| crystal | space group | method | remark | result |
|---|---|---|---|---|
| Cd2Zn2SeTe3 | P3m1 | r2SCAN | - | mh* (harmonic average over directions) 0.263 m_0 |
| Na2Hg2TeSe | C2/m | optB88-vdW | - | mh* (harmonic average over directions) 0.424 m_0 |
| Y2TeSeH2 | P-6m2 | r2SCAN | - | mh* (harmonic average over directions) 0.237 m_0 |
| CrFeF6 | R-3 | HISS | not the ground state | mh* (harmonic average over directions) 3.923 m_0; GH 38.51 GPa; Hill Young's modulus EH 75.01 GPa; highest Γ-point phonon frequency of the simulation cell 687.9 cm-1; highest spin moment of any atom 4.344 Bohr magnetons; ΔH_mix relative to CrF3 (R-3c) and FeF3 (R-3c) -9.148 meV/atom |
| Y2Au2SO3 | Pm | PBEsol | doubtful | mh* (harmonic average over directions) 1.437 m_0 |
| YScAl2N4 | C2/m | r2SCAN | - | mh* (harmonic average over directions) 0.481 m_0 |
| Ca2Sc3GaTe8 | Pm | LDA | - | mh* (harmonic average over directions) 0.492 m_0 |
| HfTi2SnC4 | P3m1 | PBEsol | doubtful: two programs disagree under PBEsol | mh* (harmonic average over directions) 0.471 m_0 |
| Zn3CdGa2P2N8 | P1 | PBEsol | - | mh* (harmonic average over directions) 1.046 m_0; GH 92.63 GPa; Hill Young's modulus EH 238.1 GPa; Poisson's ratio (Voigt–Reuss–Hill average) 0.285; longitudinal sound velocity vl (polycrystalline) 7.240 km s⁻¹ |
| YIn2AlN4 | Pm | r2SCAN | - | mh* (harmonic average over directions) 1.494 m_0 |
| Sc2SSeTe | P21/m | LDA | - | mh* (harmonic average over directions) 0.326 m_0 |
| Ba2La2O2Se2S | C2/m | PBEsol | doubtful | mh* (harmonic average over directions) 1.335 m_0 |
| LiGeNO | R3m | TASK | doubtful | mh* (harmonic average over directions) 1.485 m_0 |
| InAl2As2P | Pm | PBEsol | - | mh* (harmonic average over directions) 0.237 m_0; GH 36.78 GPa; Hill Young's modulus EH 94.00 GPa; Poisson's ratio (Voigt–Reuss–Hill average) 0.278; theoretical Vickers hardness (Hv, empirical model) 5.554 GPa |
| Ba2Ag5BiS6 | C2/m | BEEF-vdW | - | mh* (harmonic average over directions) 1.249 m_0 |
| Al2B4As3PSb2 | Cm | PBEsol | - | mh* (harmonic average over directions) 0.256 m_0; GH 69.29 GPa; Hill Young's modulus EH 168.4 GPa; highest Γ-point phonon frequency of the simulation cell 673.8 cm-1; ΔH_mix relative to AlB2P2Sb (P3m1) and AlB2As2Sb (P3m1) -21.59 meV/atom; Poisson's ratio (Voigt–Reuss–Hill average) 0.215 |